formula	symmetry	functional	remark	conduction-band effective mass [m0]
MoSeTe	P63mc, #186	PBE	-	0.55
Lu2GaAlO6	C2/m, #12	PBE	-	0.37
CsRbCd2F6	Fm-3m	LDA	-	0.40
Hf2MoWO10	Pm	PBE+U	-	2.25
NaLiTaNbO6	R3	r2SCAN	-	1.33
ZnZrO3	R3c, #161	PBEsol	-	0.48
Zn4Si3GeN8	P1, #1	PBEsol	-	0.30
InGaS3	Cc, #9	LDA	-	0.21
ZrGeSi4N8	F-43m, #216	PBE	-	0.30
MgCdHgO3	Cm, #8	r2SCAN	doubtful: the gap is so narrow that the bands may be inverted	0.11
Cs4ZnHgCl8	Pm	PBEsol	-	0.76
Hf2Ti4SiGeO16	I222	RPBE	doubtful	0.95